Computed values

Formula & Space group & System & Theory & Remark & Result \\
\hline
rhombohedral Cu2 La1 Lu1 O6 & #155 & P = 12 GPa & PBEsol & - & cell volume per atom 10.3 Å^3/atom \\
monoclinic Ca6 Li1 N3 Na2 Se3 & #12 & (100) biaxial strain, ε = -1.5% & r2SCAN & - & cell volume per atom 19.5 Å^3/atom \\
triclinic Cu2 Ge1 S3 Te1 Zn1 & #1 & P = 4 GPa & HSE06 & - & computed E$_{g}$^dir 1.154 eV \\
monoclinic Ag1 Au1 Br4 & #12 & - & r2SCAN & doubtful: it includes the strain energy of another functional's geometry & formation energy per atom -0.39 eV per atom \\
monoclinic Cu2 Se5 Sr2 Ti1 & #12 & - & PBEsol & - & cell volume per atom 21.9 Å^3/atom \\
trigonal ordered In$_{0.5}$Ga$_{0.5}$Se & #156 & - & HSEsol & - & computed E$_{g}$^dir 1.224 eV; reciprocal of the direction-averaged inverse hole effective mass 0.286 m₀ \\
C10H6Tl2F4N4 & C2/m & - & HSE06+D3(BJ) & - & electron effective mass 1.93 m₀ \\
cubic Ba1 Bi1 Hg1 K1 & #216 & - & r2SCAN & - & electron effective mass 0.20 m₀ \\